Calculated properties

HSE06 with spin-orbit coupling where it matters, at 300 K predicts that Cu$_{2}$MgSiSe$_{4}$ (space group I$\bar{4}$2m) has a density of states effective mass of holes calculated with the HSE06 hybrid functional of 0.82 m_e.
r²SCAN predicts that a neutral V$_{Ta}$ center in A15 Ta$_{3}$Si (space group Pm$\bar{3}$n) has a vacancy-induced change in total magnetic moment of 0.00 μB.
HSE gives InGa6Se10 (space group R32) a calculated minimum vertical gap between the valence and conduction bands of 2.39 eV and a calculated band gap including spin-orbit coupling of 2.34 eV.
r2SCAN+rVV10 gives Tl$_{3}$LuInAlCl$_{18}$ (space group P2$_{1}$2$_{1}$2) a calculated band-gap energy of 1.64 eV.
r2SCAN+rVV10 predicts that a neutral V$_{Se}$ center in AlGeSe (space group P$\bar{3}$m1) (Se-rich limit) has a formation energy of 4.01 eV.
r2SCAN+rVV10 gives Bi(SeO$_{3}$)Cl (space group Pnma) a heat of formation of -1.14 eV per atom.
r²SCAN gives AuTi$_{15}$O$_{32}$ (space group P$\bar{1}$) a shear modulus of 101 GPa and a modulus of elasticity in tension of 260 GPa.
r2SCAN+rVV10 gives BaLu2Hf4S12 (space group C2/m) a net magnetic moment μ of 0.00 μB/atom.